Calculated properties

B-doped silica glass with B/Si = 4/15 (simulated as Si30B8O72), reaction B-O + HCl → B-Cl + H-O of one molecule with one B-O bond, at one 1.37 Å bond picked as typical, with the attacked B bonded to 3 O, and the leaving O to 1 B and 1 Si at an angle of 131° to the bond
functional: PBE0-D3(BJ) on r2SCAN+rVV10 geometries
remark: barely checked against measurements; the glass is a bond-switching model; probably about 0.2 eV too low, to judge by coupled cluster on molecules; the highest of 2 saddles
transition-state energy (relative to the free gas and the empty glass): 0.90 eV
activation barrier (from the molecule's lowest state beside the bond): 1.03 eV

Si46N32C26H28 model of a-SiCN:H at 21 at% H, reaction Si-H + HBr → Si-Br + H2 of one molecule with one Si-H bond, at one 1.49 Å bond picked for a low transition state, with the attacked Si bonded to 1 H and 3 C, and the leaving H to 1 Si
functional: r2SCAN on r2SCAN+rVV10 geometries
remark: barely checked against measurements; the glass is a bond-switching model; this glass's gap and easiest reactions may be those of defects; probably about 0.2 eV too low, to judge by coupled cluster on molecules
transition-state energy (relative to the free gas and the empty glass): 0.96 eV
activation barrier (from the molecule's lowest state beside the bond): 0.76 eV

amorphous Al2SiO5, reaction Al-O + HBr → Al-Br + H-O of one molecule with one Al-O bond, at one 2.09 Å bond picked for a low transition state, with the attacked Al bonded to 5 O, and the leaving O to 1 Si and 2 Al at angles of 92° and 132° to the bond
functional: PBE0-D3(BJ) on r2SCAN+rVV10 geometries
remark: barely checked against measurements; a learned potential made the glass; probably about 0.2 eV too low, to judge by coupled cluster on molecules; the search is unsure in glasses with a metal
transition-state energy (relative to the free gas and the empty glass): 0.07 eV
activation barrier (from the molecule's lowest state beside the bond): 0.70 eV

amorphous Si2N2O, reaction Si-N + H2S → Si-SH + H-N of one molecule with one Si-N bond, at one 1.87 Å bond picked for a low transition state and for a low product, with the attacked Si bonded to 1 O and 3 N, and the leaving N to 3 Si at angles of 89° and 153° to the bond
functional: PBE0-D3(BJ) on r2SCAN+rVV10 geometries
remark: barely checked against measurements; a learned potential made the glass; probably about 0.2 eV too low, to judge by coupled cluster on molecules; a higher saddle may lie on the way
transition-state energy (relative to the free gas and the empty glass): 1.25 eV
activation barrier (from the molecule's lowest state beside the bond): 1.08 eV